First-principles data

## CeCoF6 (cerium cobalt fluoride) (R-3)
r²SCAN+U results
modulus of rigidity (G): 15.6 GPa
Young's modulus E: 30 GPa

## Rh2B (rhodium boride) (Pnnm)
DFT-r2SCAN results
theoretical density: 10.05 g/cc
decomposition energy ΔE_d (compound minus competing phases): 15 meV per atom
atomization energy per atom: 5.99 eV per atom
D(E_F): 0.74 per eV per atom

## Mg6Al2O9 (P-31m)
r²SCANh results
mean atomic volume: 9.2 Å³ per atom

## V2Cl5F (Fdd2)
DFT-r2SCAN results
computed energy band gap: 0.96 eV

## intermetallic RhPtIn (Pnma)
DFT-PBE results
formation energy: -0.30 eV per atom

## RbScF4 (Cmc21)
DFT-r2SCAN results
magnetization M: 0.00 μB per atom

## Li3Nd2ErSe2S4 (P-3m1)
DFT-r2SCAN results
mean atomic volume: 22.4 Å³ per atom

## Ba3GeTc2O9 (P4/mmm)
DFT-r2SCAN results
theoretical density: 7.15 g/cc
decomposition energy ΔE_d (compound minus competing phases): 70 meV per atom
atomization energy per atom: 5.58 eV per atom
D(E_F): 0.04 per eV per atom

## FeP2O7 (P21)
DFT-r2SCAN results
magnetization M: 0.40 μB per atom

## NaLuS2 (R-3m), gap: HSE06, wavelength: 589, thickness: 500
r²SCAN with independent particles and HSE06's gap, at long wavelengths results
index of refraction n(λ → ∞) at the independent-particle level: 2.22
Δn(ω→0) in the IPA: 0.111

## NaPdH3 (sodium palladium hydride) (Pm-3m)
DFT-r2SCAN results
mean atomic volume: 9.2 Å³ per atom

## K4Na2Al2H11 (potassium sodium aluminum hydride) (P4mm)
DFT-r2SCAN results
decomposition energy ΔE_d (compound minus competing phases): 32 meV per atom
atomization energy per atom: 2.32 eV per atom